First-principles data

Task: estimate the r2SCAN+rVV10 result for tetragonal ordered Mg0.25Zn0.75Co [P4/mmm, tetragonal] (remark: doubtful: it includes the strain energy of another functional's geometry).
Answer: formation energy 0.05 eV/atom

Q: What does AM05 give for Ta5WCo4 [P4/mmm] (remark: doubtful: it includes the strain energy of another functional's geometry)?
A: The formation energy is -0.09 eV/atom.

Task: estimate the r2SCAN meta-GGA result for orthorhombic indium tantalate [Cmcm, orthorhombic] ((001) in-plane biaxial strain of -2.4%, no out-of-plane cell relaxation).
Answer: CBM effective mass 0.56 m_e

Experimentally, unstrained NiMnSb (half-Heusler, F-43m) has an ordered moment of 3.85 μB (for Mn, spin moment only, XMCD sum rules).
Q: What does DFT (PBEsol) give for half-Heusler NiMnSb [F-43m] (+0.75% biaxial strain in the (001) plane)?
A: The density of states N(E) averaged over approximately EF ± 0.2 eV is 0.246 states/eV per atom, the mean Fermi velocity ⟨vF⟩ is 8.135 10⁵ m/s, the spin polarisation near the Fermi level is 94.91 %, the maximum spin magnetic moment on a single atom is 3.623 μ_B, the E(ε) − E(0) is 1.040 meV per atom and the mean in-plane stress σ∥ (positive = tensile) is 1.392 GPa.

Q: What does TM give for orthorhombic CrFeIr2 [Pmmm, orthorhombic] (remark: doubtful: it relaxed to a cell whose proportions differ from the given one's by over 8%)?
A: The formation energy is -0.12 eV/atom.

Task: estimate the DFT (PBEsol) result for tetragonal Mo8Co [I4/mmm, tetragonal].
Answer: computed E_gap 0.00 eV

Q: What does r2SCAN meta-GGA give for cubic ordered Zr0.5Ti0.5Ir3 [Fm-3m, cubic] (-1.6% strain applied along the [001] axis)?
A: The density of states N(E) averaged over approximately EF ± 0.2 eV is 0.688 states/eV per atom, the E(ε) − E(0) is 3.672 meV per atom and the uniaxial tensile stress (negative in compression) is -4.882 GPa.

Q: What does DFT-LDA give for orthorhombic KHf3O2 [Immm, orthorhombic]?
A: The density of states N(E) averaged over approximately EF ± 0.4 eV is 0.545 states/eV per atom.

Q: What does LDA (VWN) give for Hf5Te4 [I4/m] (+1.5% shear strain between [001] and [100])?
A: The density of states N(E) averaged over approximately EF ± 0.2 eV is 0.561 states/eV per atom.

Task: estimate the r2SCAN+rVV10 result for Co3Pd2Ge3 [P3m1] (remark: doubtful).
Answer: formation energy 0.07 eV/atom

Q: What does DFT (PBEsol) give for Na3Ba3Sb2Bi [P-62m] (+2.4% shear strain between [11-20] and [0001])?
A: The CBM effective mass is 0.17 m_e.

Q: What does r2SCAN+rVV10 give for GaNBr [C2/m] (remark: without LO-TO splitting)?
A: The top zone-centre optical mode is 2407 1/cm.

Task: estimate the MACE-MPA-0 (machine-learned potential) result for monoclinic Rh6PdCu [C2/m, monoclinic].
Answer: incompressibility 230 GPa

Task: estimate the vdW-DF2 result for tetragonal CoSi4O10 [P4/ncc, tetragonal].
Answer: net spin moment 0.20 μ_B/atom

Q: What does DFT (PBEsol) give for tetragonal NbTi3P2 [I4mm, tetragonal]?
A: The volume is 14.5 Å^3/atom.

Q: What does r2SCAN meta-GGA give for orthorhombic HfSc2PdCu2Zn3 [Amm2, orthorhombic] ((001) biaxial strain, ε = +0.75%)?
A: The density of states N(E) averaged over approximately EF ± 0.2 eV is 0.710 states/eV per atom, the E(ε) − E(0) is 0.901 meV per atom and the mean in-plane stress σ∥ (positive = tensile) is 0.898 GPa.

Task: estimate the HSE06 hybrid DFT result for cubic Sc3GeN [Pm-3m, cubic] (at 3 GPa).
Answer: computed E_gap 0.00 eV

Task: estimate the SevenNet-0 (machine-learned potential) result for orthorhombic MgAg2TeSe4 [Imma, orthorhombic] (remark: without LO-TO splitting).
Answer: top zone-centre optical mode 205 1/cm

Q: What does r2SCAN meta-GGA give for TlYbF3 [Pm-3m] (on the lattice of CsYbF3)?
A: The average nearest-neighbor distance ⟨dNN⟩ is 2.396 Å and the mean bond length between the Tl site and its 12 nearest neighbours is 3.130 Å.

Task: estimate the MACE-MPA-0+D3(BJ) (machine-learned potential) result for C3H6NSb [C2/c] (at 2 GPa) (remark: doubtful: it relaxed to a cell whose proportions differ from the given one's by over 8%; without LO-TO splitting).
Answer: top zone-centre optical mode 3139 1/cm

Task: estimate the r2SCAN meta-GGA result for trigonal Ba3Nb2SnO9 [P-3m1, trigonal] ((10-10) biaxial strain, ε = +2%).
Answer: volume 14.3 Å^3/atom

Task: estimate the TASK result for a nanosheet of InSiTe3 (+1.5% in-plane biaxial strain).
Answer: CBM effective mass 0.38 m_e

Q: What does SCAN0 give for trigonal BeHg2Se2Te [P3m1, trigonal]?
A: The volume is 26.2 Å^3/atom.

Q: What does DFT-LDA give for Ca2N2S [C2/c] (at 2 GPa)?
A: The density of states N(E) averaged over approximately EF ± 0.2 eV is 0.512 states/eV per atom.